Simulation summary

Crystal, Space group, System, Theory, Remark, Electron affinity [eV], experimental value
ScAgP2Se6, P-31c, "sheet, 4 layers", HISS, doubtful: the cell may not be fully relaxed, 3.72, -
magnesium mercury sulfide MgHg2S3, Imm2, "(010) facet, 18.4 Å thick film", HSE06, -, 4.80, -
Cs3Cl2Br, P-3m1, "(11-20) surface, 9.9 Å film", HSE06@PBE, -, 1.12, -
RbKSe5, Cm, "(010) surface, 16.8 Å film", HISS, "doubtful: the cells may differ in a second way, such as a distortion that only some of them made, so their differences needn't come from the stated change", 2.91, -
Cd2ZnSeTe2, I-4m2, "(100) surface, 8.8 Å film", TASK, -, 3.08, -
calcium zinc oxide Ca5ZnO6, C2/m, "(010) facet, 5.0 Å thick film", HSE06, -, 1.46, -
yttrium niobate(010) slab, P2/c, 10.8 Å thick film, r2SCAN, -, 3.74, -
calcium manganese bromide Ca2MnBr6, -, two-dimensional crystal, HSE06, -, 2.89, -
Na2MgSnSe4, I-4, "(100) surface, 17.2 Å film", HSE06, -, 3.92, -
Pt4ZrS5Se5, Cm, "two-dimensional crystal, 1-layer", SCAN+rVV10, doubtful, 4.77, -
alpha-osmium tetraphosphide(010) slab, P21/c, 14.0 Å thick film, MVS, -, 5.02, -
Cs3BAs2, C2/c, "(110) surface, 13.5 Å film", HSE06, -, 1.09, -
GeSSe, Pmm2, "two-dimensional crystal, number of layers: 3", MS1, doubtful, 3.87, -
Mg2CdHgSe4, Cm, "(010) surface, 6.4 Å film", HSE06, -, 3.68, -
AsSeCl, P63mc, "two-dimensional crystal, number of layers: 2", rVV10, doubtful, 6.66, -
lithium tantalum oxide Li2TaO3, C2/m, "(010) facet, 4.4 Å thick film", PBEsol, -, 2.84, -
Sb2SSeTe, C2/m, "two-dimensional crystal, number of layers: 2", HSE06+D3(BJ), -, 4.62, -
Pb3TeO4I2(010) slab, Amm2, 8.6 Å thick film, r2SCAN+rVV10, -, 4.73, -
Bi5SbS3Te6, -, "V(S)⁰ (site 2 of 3) in a sheet, 30 atoms/cell", PBEsol, doubtful, 4.36, -
MgV2Cl6, C2/m, "sheet, 2 layers", rVV10, not the ground state, 3.46, -
cesium telluride Cs2Te3, Cmc21, "(110) facet, 13.7 Å thick film", PBEsol, -, 3.33, -
RbAgO2, C2/c, "(100) surface, 13.1 Å film", vdW-DF-C09, -, 3.12, -
SiBiTe3, R-3, "two-dimensional crystal, number of layers: 2", r2SCAN, -, 3.86, -
antimony triselenide(010) slab, P21/m, 8.0 Å thick film, r2SCAN, -, 3.92, Sb2Se3 (Pnma): electron affinity 4.15 eV